DFT results

formula	space group	system	method	remark	result
Ag<sub>2</sub>IrMg<sub>6</sub>	P-3m1	193Ir Mössbauer spectroscopy	r2SCAN meta-GGA	-	Mössbauer quadrupole splitting of iridium -0.11 mm/s; V<sub>zz</sub>(Ir) -0.72 ×10²¹ V/m²; iridium electric field gradient (EFG) asymmetry parameter 0.00
Pd<sub>3</sub>P on top of InAlAs<sub>2</sub>(001)	-	-	r2SCAN meta-GGA	-	specific interfacial energy 0.61 J/m2
BaSnSi3O9	P-6c2	Al on Sn's site, in the growth that favours it most	r2SCAN with HSE06 band edges	further charges may be stable	ΔE<sub>f</sub>(q = 0) with the Fermi energy at the VBM 1.55 eV
alpha-Al<sub>2</sub>O<sub>3</sub>	R-3c	Al-site Re (Re<sub>Al</sub>)	r2SCAN with HSE06 band edges	-	zero-phonon line energy E<sub>ZPL</sub> for capture of a hole by the defect with charge 0 4.92 eV; relaxation energy for hole capture in charge state 0 1.12 eV; average phonon energy for hole capture in charge state 0 93 meV; vertical emission energy for radiative hole capture by the 0 state 3.80 eV; emission linewidth at room temperature for hole capture by the 0 charge state 0.78 eV
PbBi<sub>2</sub>Te<sub>4</sub>/PtSTe bilayer	-	-	r2SCAN+rVV10 with HSE06 band edges	unreliable, as it has next to no gap	conduction band offset E<sub>c</sub>(PbBi<sub>2</sub>Te<sub>4</sub>) − E<sub>c</sub>(PtSTe) -1.256 eV
Li<sub>2</sub>CN<sub>2</sub>	I4/mmm	Li-site vanadium	r2SCAN with HSE06 band edges	-	transition level ε(-/2-) measured down from the CBM 0.08 eV
BiSb<sub>3</sub>Te<sub>6</sub>	R3m	-	r2SCAN + SOC	The undoped crystal's own electrons and holes change the coefficient by 10 μV/K or more up to 10¹⁹ per cm³ at 300 K, up to 10¹⁹ at 600 K and up to 10²⁰ at 900 K, and the second set's often at heavier doping and lower temperature too. Those values hang on the gap, and on giving electrons and holes the same relaxation time. r2SCAN usually makes a gap too narrow. HSE06 gives these bands a gap of 0.13 eV	thermoelectric power of the undoped crystal parallel to the a axis at 900 K 25 μV K⁻¹; undoped thermopower at room temperature with ∇T along c 290 μV K⁻¹; undoped thermopower at 600 K with ∇T along c 241 μV K⁻¹; undoped thermopower at 900 K with ∇T along c 195 μV K⁻¹
BaSr3Ir	Cmc21	-	r2SCAN+rVV10	-	Ir quadrupolar coupling magnitude 239 MHz; frequency of the uppermost Ir NQR line 120 MHz
GaIrCoTi	F-43m	-	r2SCAN + SOC	-	μ<sub>orb</sub> of Co (spins ∥ c) 0.030 Bohr magnetons; μ<sub>orb</sub> of Ir (spins ∥ c) 0.021 Bohr magnetons; m<sub>orb</sub>(Co) for M ∥ a 0.031 Bohr magnetons; m<sub>orb</sub>(Ir) for M ∥ a 0.009 Bohr magnetons
BaLa2CoS5	I4/mcm	-	r2SCAN meta-GGA	-	ab-plane hole mass 2.0 m_0; effective mass of holes in the c direction 2.0 m_0
a-Hf<sub>0.3333</sub>O<sub>0.6667</sub>	-	Ag interstitial (Ag<sub>i</sub>), mean of the individual site values	HSE06 hybrid DFT	this method failed its lab check; a learned potential made the glass; the carrier often lies away from the defect	transition level ε(3+/2+) measured from the VBM 1.75 eV; transition level ε(3+/2+) measured down from the CBM 3.86 eV; transition level ε(3+/+) measured from the VBM 1.27 eV; transition level ε(3+/+) measured down from the CBM 4.35 eV
AuVTi<sub>2</sub>	Ama2	197Au Mössbauer spectroscopy	r2SCAN meta-GGA	-	Mössbauer quadrupole splitting of gold 0.39 mm/s; V<sub>zz</sub>(Au) 3.41 ×10²¹ V/m²; gold electric field gradient (EFG) asymmetry parameter 0.69